Within HSE06-D3(BJ)//r²SCAN+rVV10, the reaction O-H* + WCl5 → O-WCl4* + HCl at a full inhibitor layer of acetylacetone (enol) (bound by Hacac + OH* → C5H7O2* + H2O; 3.6 per nm²) on non-crystalline Al₂O₃ with 7.2 surface OH groups per square nanometer (cell footprint 1.11 nm²) (remark: not checked against measurements; a surface atom is drawn up, over an unknown barrier; an unconfirmed saddle; one patch of a glass that a learned potential made; the slab has a lower form) is found to have a TS energy relative to separated reactants of 0.96 eV, an energy barrier with respect to the adsorbed state of 1.70 eV and a transition-state destabilization by the inhibitor (positive if raised), inhibited minus uninhibited surface at their respective best sites of 2.50 eV.
The reaction RuO4 → RuO3* + O* at a full inhibitor layer of trimethylamine (bound by NMe3 → C3H8N* + ½ H2; 3.2 per nm²) on clean (0001) surface of ruthenium (cell footprint 1.57 nm²) was studied in rev-vdW-DF2//r²SCAN+rVV10 (remark: not checked against measurements; from a constrained structure, not a true saddle), where its TS energy relative to separated reactants equals -3.77 eV and its transition-state destabilization by the inhibitor (positive if raised), inhibited minus uninhibited surface at their respective best sites equals 0.77 eV.
The etch step (*Ge)2GeCl2 + Cl(g) → (*Ge)GeCl3 + *Ge• (Cl• breaking the Ge-Ge back bond; once the site has reacted with 1 Cl2) on Cl-terminated Ge(100)-(2×1), one Cl per dimer atom (simulation cell with a 1.28 nm² cross-section parallel to the surface) was studied in RPBE//r²SCAN+rVV10 (remark: r2SCAN+rVV10 missed its lab check on barriers; includes the strain of a crowded layer; semilocal DFT tends to lower or remove radicals' barriers; the path was followed in a higher electronic state; without the halogen atom's spin-orbit coupling), where its TS energy relative to separated reactants equals 0.26 eV.
Within optB88-vdW//r²SCAN+rVV10, the reaction [C6H6N]* + MoOF4 → F* + [C6H6N]MoOF3* at a full inhibitor layer of aniline (bound by aniline → C6H6N* + ½ H2; 4.5 per nm²) on bare TiN(100) slab (cell footprint 1.78 nm²) (remark: not checked against measurements; from a constrained structure, not a true saddle; the top may be a constrained point on the way into the layer) is found to have a TS energy relative to separated reactants of 0.64 eV.
Within r²SCAN on r²SCAN+rVV10 geometries, the reaction Si-N + NH3 → Si-NH2 + H-N of one molecule with one Si-N bond in silicon-rich hydrogenated amorphous silicon nitride (SiN:H) with 13% H (modelled as Si52N56H16) (at one 1.78 Å bond picked as typical, with the attacked Si bonded to 3 N and 1 Si, and the leaving N to 3 Si at angles of 116° and 122° to the bond) (remark: barely checked against measurements; the glass is a bond-switching model; probably about 0.2 eV too low, to judge by coupled cluster on molecules; the attacked bond doesn't fully break) is found to have a transition-state energy relative to the gas-phase molecule and pristine glass of 2.20 eV and a barrier to reaction from the molecule's energetically most favourable state beside the bond of 2.56 eV.
The reaction Ru(tmm)(CO)3 → Ru(tmm)(CO)2* + CO (Ru(tmm)(CO)3 = tricarbonyl(trimethylenemethane)ruthenium) at a full inhibitor layer of acetylacetone (enol) (bound by Hacac + OH* → C5H7O2* + H2O; 3.3 per nm²), less one molecule per cell, on non-crystalline HfO₂ with 6.7 surface OH groups per square nanometer (cell footprint 1.19 nm²) was studied in rev-vdW-DF2//r²SCAN+rVV10 (remark: not checked against measurements; from a constrained structure, not a true saddle; one patch of a glass that a learned potential made), where its TS energy relative to separated reactants equals 2.04 eV, its energy barrier with respect to the adsorbed state equals 2.46 eV and its transition-state destabilization by the inhibitor (positive if raised), inhibited minus uninhibited surface at their respective best sites equals 1.15 eV.
The reaction [CH3O3S]* + MoCl5 → Cl* + [CH3O3S]MoCl4* at a full inhibitor layer of methanesulfonic acid (bound by MeSO3H → CH3SO3* + ½ H2; 5.9 per nm²), less one molecule per cell, on clean (110) surface of molybdenum (cell footprint 1.54 nm²) was studied in optB88-vdW//r²SCAN+rVV10 (remark: not checked against measurements; the reference layer relaxed to a lower form; the top may be a constrained point on the way into the layer), where its TS energy relative to separated reactants equals -0.83 eV.
The reaction O-[C3H9Si]* + AlCl3 → O-AlCl2* + [C3H9Si]Cl at a full inhibitor layer of (dimethylamino)trimethylsilane (bound by SiMe3(NMe2) + H* → SiC3H9* + C2H7N; 2.8 per nm²) on non-crystalline SiO₂ with 4.1 surface OH groups per square nanometer (cell footprint 1.45 nm²) was studied in optB88-vdW//r²SCAN+rVV10 (remark: not checked against measurements; one patch of a glass that a learned potential made; the slab has a lower form), where its TS energy relative to separated reactants equals 0.18 eV, its energy barrier with respect to the adsorbed state equals 1.07 eV, its reaction energy before product desorption, relative to the separated reactants equals -0.45 eV and its overall reaction energy, separated reactants to separated products equals 0.14 eV.
Within r²SCAN on r²SCAN+rVV10 geometries, the reaction La-O + NH3 → La-NH2 + H-O of one molecule with one La-O bond in LaAlO₃ (amorphous) (at a representative 2.59 Å La–O bond, with the attacked La coordinated by 7 O, and the leaving O by 1 Al and 3 La at 92°, 99° and 102° to that bond) (remark: barely checked against measurements; a learned potential made the glass; other bonds change too; probably about 0.2 eV too low, to judge by coupled cluster on molecules; the search is unsure in glasses with a metal; a higher saddle may lie on the way) is found to have a transition-state energy relative to the gas-phase molecule and pristine glass of 2.18 eV and a barrier to reaction from the molecule's energetically most favourable state beside the bond of 1.65 eV.
Within optB88-vdW//r²SCAN+rVV10, the reaction [C2H5O]* + MoCl5 → Cl* + [C2H5O]MoCl4 at a full inhibitor layer of ethanol (bound by EtOH + OH* → C2H5O* + H2O; 3.4 per nm²), less one molecule per cell, on amorphous MoO₃ with 4.1 OH/nm² (model of the native oxide on Mo) (cell footprint 1.46 nm²) (remark: not checked against measurements; one patch of a glass that a learned potential made) is found to have a TS energy relative to separated reactants of -0.77 eV, an energy barrier with respect to the adsorbed state of 0.80 eV and an overall reaction energy, separated reactants to separated products of -0.16 eV.
Within r²SCAN on r²SCAN+rVV10 geometries, the reaction B-O + HCl → B-Cl + H-O of one molecule with one B-O bond in BPSG with an atomic ratio B:P:Si = 3:2:14 (modeled as Si₂₈B₆P₄O₇₅) (minimum encountered when sampling such bonds) (remark: barely checked against measurements; the glass is a bond-switching model; probably about 0.2 eV too low, to judge by coupled cluster on molecules; the attacked bond doesn't fully break) is found to have a transition-state energy relative to the gas-phase molecule and pristine glass of 0.98 eV.
The reaction WOCl4 → WOCl3* + Cl* at a full inhibitor layer of butanethiol (bound by BuSH → C4H9* + S* + ½ H2; 2.7 per nm²), less one molecule per cell, on clean (110) surface of tungsten (cell footprint 1.48 nm²) was studied in rev-vdW-DF2//r²SCAN+rVV10 (remark: not checked against measurements; an unconfirmed saddle), where its TS energy relative to separated reactants equals -3.52 eV and its energy barrier with respect to the adsorbed state equals 0.05 eV.